DFT results

Pm-3m RuAl(100) on Pnma BaCl2(100) by r²SCAN+rVV10 with HSE06 band edges (remark: this method failed a lab check: a barrier's change between two metals on one substrate) => Schottky barrier Φ_n 2.21 eV, Schottky barrier Φ_p 4.04 eV